First-principles data

Task: estimate the r²SCAN result for molecular O2 trapped interstitially in an amorphous In/Ga/Zn oxide, In:Ga:Zn = 1:1:2 (charge -2, as a peroxide ion, with O bonded to Zn at 1.98 Å, Zn at 1.99 Å, and O bonded to In at 2.15 Å, In at 2.24 Å) (remark: a learned potential made the glass).
Answer: length of the O-O bond 1.492 Å, harmonic wavenumber of the highest localised defect vibration (host immobilised) 877 cm-1 and Bader charge averaged over those O atoms -0.70 e